Calculated properties

Calculations on the reaction O-H* + BCl3 → O-BCl2* + HCl on amorphous SiO2 with 4.1 OH per nm² (1.45 nm² cell, gas at 10 Pa) with transition-state theory on HSE06-D3(BJ)//r2SCAN+rVV10 (remark: r2SCAN+rVV10 missed its lab check on sticking probabilities; one patch of a glass that a learned potential made; the slab has a lower form) yield a common logarithm of the net per-site reaction rate in s⁻¹ at 150 °C, competition from other reactions ignored of 4.4, a common logarithm of the net per-site reaction rate in s⁻¹ at 250 °C, competition from other reactions ignored of 4.2, a common logarithm of the net per-site reaction rate in s⁻¹ at 350 °C, competition from other reactions ignored of 3.7 and a common logarithm of the net per-site reaction rate in s⁻¹ at 450 °C, competition from other reactions ignored of 3.3.